Simulation summary

When Ta3PtSi4 in Pm (+2% biaxial strain in the (001) plane) is calculated with MACE-MPA-0 (machine-learned potential) (remark: doubtful: it relaxed to a cell whose proportions differ from the given one's by over 8%), the V/N is 15.4 Å³/atom.

We ran LDA on cubic Ge5C3 in P-43m, no. 215 (+2% [001] uniaxial strain) and found that its energy difference ΔE with respect to the unstrained lattice is 3.666 meV per atom and its uniaxial tensile stress (negative in compression) is 4.407 GPa.

When cubic ordered Cd0.25Zn0.75Se in P-43m, no. 215 is calculated with MACE-MPA-0+D3(BJ) (machine-learned potential), the enthalpy of formation is -0.65 eV per atom.

We ran PBEsol on tetragonal SrCoAsO2 in P4/mmm, no. 123 and found that its enthalpy of formation is -0.72 eV per atom.

When tetragonal Ga3B2N5 in I-4m2, no. 119 (+4.5% [001]/[110] shear strain) is calculated with WC, the calculated energy band gap is 2.83 eV.

When monoclinic Na2MnVO4 in C2/m, no. 12 is calculated with PBE+U, the enthalpy of formation is -2.18 eV per atom.

When CoPd in P3m1 (-1.2% uniaxial strain along [0001]) is calculated with PET-OMat-S (machine-learned potential), the energy difference ΔE with respect to the unstrained lattice is 1.457 meV per atom and the uniaxial tensile stress (negative in compression) is -2.913 GPa.

We ran SevenNet-0 (machine-learned potential) on cubic CdCuAl4O8 in F-43m, no. 216 (+2% equibiaxial strain in (001)) and found that its V/N is 10.4 Å³/atom.